{"formula": "amorphous Si2N2O with NH2, OH and NH surface densities of 1.7, 3.4 and 3.4 nm⁻², respectively", "case": "etch step (*NH)(*O)SiF2 + H2O(g) → (*NH)SiF2(OH) + *OH (H2O breaking the Si-O back bond; once the site has reacted with 1 HF), at the Si that starts bonded to F at 1.58, F at 1.60, O at 1.62 and N at 1.68 Å, whose 1.62 Å bond breaks, 1.18 nm² cell", "xc": "r2SCAN+rVV10", "remark": "its edge-sharing tetrahedra may be unusually reactive; one patch of a glass that a learned potential made; one site of one small amorphous model; the surface is metastable, as it has a lower form", "ΔE_ZPE for forming the product from the separated reactants [eV]": 0.07}
{"formula": "bare Mo(110) slab", "case": "surface Mo atom (bonded to 10 Mo, and to O, Cl and Mo of the adsorbate; 0.2 Å above the adsorbate-free surface's top heavy atom) beside reacted MoO2Cl2 (split into ClMo (on Mo), 2 × O (on Mo) and Cl (on Mo)), surface coverage 0.89 nm⁻²", "xc": "r2SCAN ΔSCF on r2SCAN+rVV10 geometries", "remark": "its lab check passed, but had no case like this; other products may be lower", "Mo 3d5/2 core-level binding energy (CLBE, Fermi-level reference, aligned to one measured peak) [eV]": 227.96, "Mo 3d5/2 binding energy shift relative to the substrate peak [eV]": 0.06, "initial-state component of the Mo 3d5/2 binding energy shift with respect to the substrate line [eV]": 0.17, "Mo 3d5/2 XPS shift due to final-state effects, measured from the substrate's own peak [eV]": -0.11}
{"formula": "gas-phase reaction ZnCl2(NCMe) → ZnCl2 + MeCN", "case": "NCMe: acetonitrile", "xc": "PBE0-D3(BJ)", "r(Zn-N), leaving ligand, reactant geometry [Å]": 2.105, "total Wiberg-Mayer bond order to the leaving ligand": 0.15, "relaxed force constant of the bond that breaks [N/m]": 59, "Bader fragment charge of the leaving ligand before dissociation [e]": 0.09, "unrelaxed electronic dissociation energy [kJ/mol]": 88}
{"formula": "1st intermediate of Si-Ge cleavage by aq. HF2⁻ (SiH(GeH3)(OH)-GeH3, cluster model for SiGe)", "case": "3 further explicit waters, etchant at 1 mol/L, associative path; at this point: adduct", "xc": "B3LYP-D4/C-PCM", "Si–Ge distance to the leaving group [Å]": 2.406, "silicon–fluorine distance in the new bond [Å]": 1.783, "∠(new bond, bond to LG) [degrees]": 91}
{"formula": "amorphous InGaZnO4 generated with a cooling rate of 3 K/ps", "case": "Ga atom (bonded to 4 O; 2.43 Å from the defect) at interstitial H (charge -1; as a hydroxyl; nearest metals Ga at 2.4 Å, In at 2.5 Å, Zn at 2.6 Å, In at 2.6 Å and Ga at 3.5 Å)", "xc": "DFT-r2SCAN", "remark": "not checked against measurements; a learned potential made the glass; metals trap two of the electrons, and in HSE06 such forms are almost never as stable as charge +1; includes a lasting rearrangement of the glass; without the cell's charged background, about 0.2 eV higher per unit of positive charge; with the core hole its sign may differ", "ΔEB(Ga 1s, initial state) with respect to the pristine-film Ga average [eV]": 0.58, "initial-state Ga 1s core-level shift (CLS) from the same atom's binding energy in the pristine structure [eV]": 0.58}
{"formula": "N_O defect in a-In-Ga-Zn-O with a cation ratio of In:Ga:Zn = 2:1:3", "case": "at EF = E_CBM, against ½N2 and ½O2", "xc": "DD-PBE0", "remark": "a learned potential made the glass; not checked against measurements, and a related check on crystals missed; a single hole may be bound too weakly", "standard deviation of the site-dependent formation energy for the charge state q = 0 [eV]": 0.21}
{"formula": "the reaction Sc(Me-amd)* + H* → Sc* + HMe-amd* on Sc/Si-terminated ScSi(010) (axes c < a < b)", "case": "HMe-amd: N,N'-dimethylacetamidine, Me-amd: N,N'-dimethylacetamidinate", "xc": "rev-vdW-DF2", "remark": "this method puts whole depositions too far uphill; the program warned about an electronic state", "ΔEr (each adsorbed species calculated separately) [eV]": 2.26}
{"formula": "H2(a) → 2 H(a) step on an Al3Ti(110) slab with Al termination", "xc": "RPBE//rev-vdW-DF2", "remark": "DFT didn't follow the whole path", "activation energy (Ea) relative to the adsorbed reactant state [eV]": 0.55, "TS energy vs. gas-phase reactant [eV]": 0.56}